Computed values

Formula & Symmetry & Case & Method & Remark & Formation energy per atom [eV per atom] \\
\hline
tetragonal PdSb$_2$Ti$_5$ & #140 & - & SevenNet-l3i5 (machine-learned potential) & - & -0.50 \\
cubic AgPd$_4$Sn & #216 & - & PET-OMat-S (machine-learned potential) & - & -0.09 \\
InSb3S6 & Cmc21 & sheet, 1 layer & r2SCAN+D3(BJ) & - & -0.31 \\
monoclinic AlGaNb$_2$O$_8$ & #8 & - & hybrid DFT (HSE06) & - & -2.75 \\
rhombohedral Ni$_3$PtSc$_4$Se$_{14}$ & #166 & - & PET-OMat-S (machine-learned potential) & - & -0.81 \\
IrRh4In5 & P4/mmm & - & MACE-MPA-0 (machine-learned potential) & - & -0.37 \\
orthorhombic Hf$_2$Ni$_4$Si$_4$Zr & #71 & - & hybrid DFT (HSE06) & - & -0.93 \\
tetragonal Bi$_3$I$_2$Nd$_2$O$_8$Sb & #107 & - & SevenNet-0 (machine-learned potential) & - & -1.95 \\
monoclinic Ag$_2$AuBi$_2$FrK$_2$ & #12 & - & PET-MAD-S 1.6 (machine-learned potential) & - & -0.38 \\
orthorhombic Co$_2$Cu$_3$PdSn$_2$ & #69 & - & DFT (r2SCAN) & doubtful & 0.01 \\
tetragonal Al$_4$NiPtRu$_2$ & #123 & - & DFT (r2SCAN) & - & -0.86 \\
cubic Se$_8$SiTa$_4$ & #216 & - & r2SCAN+SOC & - & -0.75 \\
tetragonal CdCoMnSi & #99 & - & DFT (LDA) & doubtful: it includes the strain energy of another functional's geometry & -0.16 \\
tetragonal MgMo$_2$Si$_2$ & #127 & - & r2SCAN+SOC & - & -0.35 \\
tetragonal GaNi$_2$Si & #123 & - & MS-PBEl & doubtful: it includes the strain energy of another functional's geometry & -0.41 \\
tetragonal FeNi$_4$Pt$_4$ & #139 & - & DFT-PBEsol & - & -0.14 \\
triclinic Cu$_5$NiPt & #1 & - & PET-OMat-S (machine-learned potential) & - & -0.06 \\
scheelite-type YVO4 & I41/a & - & hybrid DFT (HSE06) & - & -3.16 \\
orthorhombic Al$_2$Cd$_5$Pt$_8$Zn & #38 & - & r2SCAN+SOC & doubtful: it includes the strain energy of another functional's geometry & -0.51 \\
AgAlO2 & Pna21 & - & r2SCAN+D3(BJ)-ATM & - & -2.11 \\
Ti2Ga3 & P4/m & - & hybrid DFT (HSE06) & doubtful: it includes the strain energy of another functional's geometry & -0.52 \\
rhombohedral Ca$_3$PdPt$_2$Sr & #160 & - & DFT-PBEsol & - & -0.70 \\
orthorhombic Pd$_3$PtTi$_4$ & #42 & - & PET-OMAD-S (machine-learned potential) & - & -0.68 \\
monoclinic AlAs$_2$In$_4$Sb$_3$ & #8 & - & vdW-DF2 & doubtful: it includes the strain energy of another functional's geometry & -0.15 \\
BaLiBiTe3 & P21/m & - & hybrid DFT (HSE06) & - & -1.06 \\
orthorhombic ordered ZrIn$_{0.5}$Al$_{0.5}$ & #47 & - & PET-OMat-S (machine-learned potential) & - & -0.37 \\
Cd2HgS3 & Cmc21 & - & vdW-DF3-opt1 & doubtful: it includes the strain energy of another functional's geometry & -0.54 \\
Ti6Ru5Ir & Immm & - & DFT-PBEsol & - & -0.78 \\
hexagonal InPdSr & #189 & - & PET-MAD-S 1.6 (machine-learned potential) & - & -0.71 \\
tetragonal AgCaInMgSe$_4$ & #82 & - & PBEsol+D3 & doubtful: it includes the strain energy of another functional's geometry & -0.89 \\
Co5RuGe2Si & Amm2 & - & DFT-PBEsol & - & -0.20 \\
orthorhombic ClLaSe & #62 & - & DFT-PBEsol & - & -2.26 \\